First-principles data

Q: What does GGA-PBEsol give for the band of the bend of SiH bonded to three Si (the higher in wavenumber of 2 such; one mode per cell) at the reacting site after the step BH3(g) + H* → BH2* + H2(g) (at a surface Ge atom next to Si) on H/Si(001)-(2×1) (2.4 nm² cell) (remark: the product may have lower forms)?
A: The harm. freq. is 656 cm⁻¹.

Q: What does rev-vdW-DF2 give for the band of the O-H stretch of hydrogen-bonded OH bonded to Si (one mode per cell) at the reacting site after the step O-H* + O-SiH3* → (O)2SiH2* + H2 (earlier: SiH3(NiPr2) binds at O-H and loses NiPr2 as HNiPr2) on a-SiO2 (4.1 OH/nm²) (1.5 nm² cell) (remark: such values missed their lab check in r2SCAN+rVV10; one small patch, and a learned potential made the glass; the product may have lower forms)?
A: The harm. freq. is 3534 cm⁻¹.